Simulation summary

α-quartz SiO2(0001) with 9.7 geminal silanols per nm², etch step (*O)2Si(OH)2 + HF(g) + NH3(g) → (*O)2SiF(OH) + H2O(g) + NH3(g) (HF replacing OH, with NH3 as the proton's relay), 1.44 nm² cell | ωB97M-V//r2SCAN+rVV10 (remark: not checked against measurements) | energy of the separated products relative to the separated reactants -0.09 eV | energy of reaction from the isolated reactants to the adsorbed products, without desorption -0.81 eV | energy to desorb both gaseous products 0.71 eV
reaction Mo(CH3NCH2)(N(CH3)2)* → Mo(N(CH3)2)* + CH3NCH2* on Si-terminated Mo3Si(110) precovered with 14.8 Si per nm², periodic surface cell of 1.35 square nanometres | RPBE//rev-vdW-DF2 (remark: this method puts whole depositions too far uphill; the surface itself rearranges; the layer has a lower arrangement that the search missed) | reaction energy with each species adsorbed separately -0.94 eV
the reaction N2H4* → 2 NH2* on Mo(321) precovered with 10.8 F per nm², 1.11 nm² cell | r2SCAN+rVV10//rev-vdW-DF2 (remark: not checked against measurements; the layer rearranges into a higher form than its reference, and a lower one may exist) | reaction energy with each species adsorbed separately -2.19 eV
bridged organosilica glass (SiCOH) with 25% CH2 and 75% O bridges (simulated as Si32C16O48H32), reaction Si-C + HBr → Si-Br + H-C of one molecule with one Si-C bond, for one representative 1.84 Å Si–C bond, attacked Si coordinated by 3 O and 1 C, leaving C by 2 H and 2 Si, at 110°, 110° and 110° to the breaking bond | r2SCAN on r2SCAN+rVV10 geometries (remark: the same calculation in r2SCAN+rVV10 missed its lab check on reaction energies; the glass is a bond-switching model) | energy of reaction from the separated gas molecule and glass, negative when energetically favored 0.67 eV
reaction Rh(MeCp)* + O* → Rh(cyclo[C(CH2)CHCHCHCH])* + OH* on Rh(100) | optB88-vdW//rev-vdW-DF2 (remark: this method puts whole depositions too far uphill; a ligand is bound by another atom than usual; an adsorbate's ring lies on the surface, and has nearly left its metal) | reaction energy with each species adsorbed separately -0.47 eV
the reaction HfBr* + H* → Hf* + HBr* on Si-terminated HfSi(210) (axes b < c < a) | RPBE//rev-vdW-DF2 (remark: this method puts whole depositions too far uphill) | reaction energy with each species adsorbed separately 2.35 eV
reaction of adsorbed Si2H6 with adsorbed chlorine to form adsorbed SiH3SiH2 and adsorbed HCl on Ni/Si-terminated NiSi(111) carrying 6.9 preadsorbed Cl atoms per nm², periodic surface cell of 1.16 square nanometres | rev-vdW-DF2 (remark: not checked against measurements; the layer rearranges into a higher form than its reference, and a lower one may exist) | reaction energy with each species adsorbed separately 0.16 eV
breakup of the adsorbed ruthenium complex Ru(cyclo[CH2CHCHCHCHCH])(CO)3 into surface-bound Ru(CO)3 and cyclo[CH2CHCHCHCHCH] fragments on RuAl(110) terminated by aluminum and ruthenium | optB88-vdW//rev-vdW-DF2 (remark: this method puts whole depositions too far uphill; a ligand is bound by another atom than usual) | reaction energy with each species adsorbed separately -0.54 eV
AlHI* → AlH* + I* over the clean Al-terminated D023-ZrAl3(110) surface | rev-vdW-DF2 (remark: this method puts whole depositions too far uphill) | reaction energy with each species adsorbed separately -0.13 eV
reaction Al(EtCp)(CH3)* → Al(CH3)* + (EtCp)* on Al-terminated NiAl(100) | RPBE//rev-vdW-DF2 (remark: this method puts whole depositions too far uphill; an adsorbate's ring lies on the surface, and has nearly left its metal) | reaction energy with each species adsorbed separately -1.51 eV
amorphous InGaZnO4 with 6.9×10¹⁴ OH/cm², reaction O-H* + O-GaEt2* → (O)2GaEt* + C2H6 (later ligand exchange; following O-H* + GaEt3 → O-GaEt2* + C2H6; the grafted Ga is bonded to two O of the surface), 1.16 nm² simulation cell | rev-vdW-DF2//r2SCAN+rVV10 (remark: not checked against measurements; one patch of a glass that a learned potential made) | energy of reaction to the separated products -0.07 eV | reaction energy to the adsorbed products, before desorption 0.88 eV
reaction Ta(HN(CH3)2)(N(CH3)2)4N* → Ta(N(CH3)2)4N* + HN(CH3)2* on N-terminated ε-TaN(10-11) | RPBE//rev-vdW-DF2 (remark: this method puts whole depositions too far uphill) | reaction energy with each species adsorbed separately -2.81 eV
reaction Si2Cl6* → SiCl2SiCl3* + Cl* on Si-terminated IrSi(011) (axes b < a < c) precovered with 10.2 P per nm², periodic surface cell of 1.57 square nanometres | r2SCAN+rVV10//rev-vdW-DF2 (remark: not checked against measurements; the surface itself rearranges; the layer rearranges into a higher form than its reference, and a lower one may exist; an adsorbed state may be short-lived) | reaction energy with each species adsorbed separately 0.31 eV
the reaction SiF3N(CH3)2* → N(CH3)2* + SiF3* on Co/Si-terminated CoSi2(110) | rev-vdW-DF2 (remark: not checked against measurements) | reaction energy with each species adsorbed separately -0.80 eV
CH2N* dissociating to HCN* + H* on Al/Cu-terminated θ-CuAl2(101) | rev-vdW-DF2 (remark: not checked against measurements) | reaction energy with each species adsorbed separately 0.42 eV
reaction CH3CH2I* → C2H5* + I* on Ru(0001) precovered with 1.3 hfac per nm², 1.59 nm² cell, hfac: hexafluoroacetylacetonate | rev-vdW-DF2 (remark: not checked against measurements) | reaction energy with each species adsorbed separately -1.51 eV
surface reaction AlH(CH3)I* → AlHI* + CH3* on η2 CuAl(001) (Al/Cu termination, b < c < a setting) | optB88-vdW//rev-vdW-DF2 (remark: this method puts whole depositions too far uphill) | reaction energy with each species adsorbed separately 0.11 eV
the reaction NiCl2* + Al* → AlCl* + NiCl* on Ni(111) | RPBE//rev-vdW-DF2 (remark: this method puts whole depositions too far uphill) | reaction energy with each species adsorbed separately -0.89 eV
H-Si(110) surface with each top Si atom singly terminated, etch step (*Si)(*SiH)2SiH + H2O2(g) → (*Si)(*SiH)SiH(OH) + *SiH(OH) (H2O2 breaking the Si-Si chain bond), lateral cell size: 1.25 nm² | rev-vdW-DF2//r2SCAN+rVV10 (remark: not checked against measurements) | product energy minus the sum of the isolated reactant energies -3.77 eV
HCHO* → HCO* + H* on Ir(111) already carrying 2.9 × 10¹⁴ CH2CHCH2/cm², periodic surface cell of 1.03 square nanometres | r2SCAN+rVV10//rev-vdW-DF2 (remark: not checked against measurements) | reaction energy with each species adsorbed separately -0.75 eV
otherwise clean Si(001)-2×1, reaction GeH3* → GeH2* + H* (decomposition of an adsorbed fragment; the group's H moves to a surface Si atom that is three or more bonds from its site) at the two atoms of one dimer (Si-GeH3 and Ge-H), 2.36 nm² cell | rev-vdW-DF2//r2SCAN+rVV10 (remark: not checked against measurements; a bare dimer is flat rather than buckled in some state) | energy of reaction 0.52 eV | ΔE_r to the product at the lowest-energy site found -0.93 eV
the reaction SiHF2* → SiF2* + H* on Mo/Si-terminated tetragonal MoSi2(110) | RPBE//rev-vdW-DF2 (remark: not checked against measurements) | reaction energy with each species adsorbed separately 0.03 eV
*CCHCHCHCHC → *CCHCHCHCC + *H over Pt(111) | rev-vdW-DF2 (remark: not checked against measurements) | reaction energy with each species adsorbed separately 0.34 eV
hydroxylated rutile SnO2(110), with 4.7 terminal OH and 4.7 bridging OH per nm², reaction OH* + N2H4 → NHNH2* + H2O (surface group's replacement), 1.29 nm² cell | rev-vdW-DF2//r2SCAN+rVV10 (remark: not checked against measurements; other bonds change too; sensitive to the slab's thickness) | reaction energy with both reactants and products at infinite separation -0.28 eV | ΔE_des of the gaseous product 0.02 eV
H transfer from adsorbed CH3CH2CH2CH2 to the Si/Ti-terminated C54-TiSi2(131) surface (unit cell with a < b < c) to give CH3CH2CH2CH* and H* | rev-vdW-DF2 (remark: not checked against measurements) | reaction energy with each species adsorbed separately -0.05 eV
LaF3(0001) facet, ligand transfer F* + SiF2Cl2 → Cl* + SiF3Cl, which hands Cl to a top La atom (originally bonded to 9 F), in-plane supercell area: 1.33 nm2 | rev-vdW-DF2//r2SCAN+rVV10 (remark: not checked against measurements; other bonds change too) | ΔE (most strongly bound state found → separated products) 0.58 eV
elementary step Si3H8* → SiH3SiHSiH3* + H* on δ-phase Ni2Si(100) in the b < a < c axis setting (Ni termination) with Cl pre-adsorbed at 5.7 per nm², periodic surface cell of 1.05 square nanometres | r2SCAN+rVV10//rev-vdW-DF2 (remark: not checked against measurements; an adsorbed state may be short-lived; it may split as it lands) | reaction energy with each species adsorbed separately -0.57 eV
Ge(111) capped by a monolayer of H, one on each topmost Ge, etch step (*Ge)Ge(OH)3 + H(g) → *Ge• + GeH(OH)3(g) (H• breaking the last Ge-Ge back bond), in-plane supercell area: 1.25 nm2 | HSE06-D3(BJ)//r2SCAN+rVV10 (remark: not checked against measurements) | energy of the separated products relative to the separated reactants -0.67 eV | energy of reaction from the isolated reactants to the adsorbed products, without desorption -1.08 eV | energy change on desorption of the gaseous product 0.41 eV
elementary step SiHF* + * → SiF* + H* on Mo5Si3(110) with Si termination | r2SCAN+rVV10//rev-vdW-DF2 (remark: not checked against measurements) | reaction energy with each species adsorbed separately -0.24 eV
Ge(110) with H termination away from the reaction site, reaction CH3* + H* → CH4(g) (recombinative desorption) at two top atoms that face each other across a trough (Ge-CH3 and Sn-H), 1.36 nm² simulation cell | rev-vdW-DF2//r2SCAN+rVV10 (remark: not checked against measurements) | energy of reaction to the separated products 0.48 eV | reaction energy to the adsorbed products, before desorption 0.37 eV | ΔE_des of the gaseous product 0.11 eV
borophosphosilicate glass with three B and two P to 14 Si (modelled as Si28B6P4O75), reaction B-O + CH3OH → B-OCH3 + H-O of one molecule with one B-O bond, lowest found in a search over such bonds | rev-vdW-DF2 on r2SCAN+rVV10 geometries (remark: the same calculation in r2SCAN+rVV10 missed its lab check on reaction energies; the glass is a bond-switching model) | energy of reaction from the separated gas molecule and glass, negative when energetically favored -0.77 eV
otherwise clean GaP(110), reaction SH* → S* + H* (decomposition of an adsorbed fragment; the group's H moves to a surface P atom that is three or more bonds from its site, and its S atom bonds to a surface Ga atom that is two bonds from its site) at two bonded surface atoms (Ga-SH and P-H), computational cell spanning 1.25 nm^2 | RPBE//r2SCAN+rVV10 (remark: not checked against measurements) | ΔE_r 0.71 eV | reaction energy (to the product, at the best site found) 0.46 eV